Simulation summary

Formula; Space group; System; Theory; Remark; Result
Co6TiGe3Si3; P-6m2; under 6 GPa; DFT-LDA; -; "density of states within about 0.4 eV of the Fermi energy 0.720 states/eV per atom; largest atomic spin magnetic moment 0.000 μB"
Mg3Cd; P63/mmc; -; PW91; doubtful: the k-mesh, or the interpolation on it, may be too coarse; density of states at the Fermi level 0.396 states/eV per atom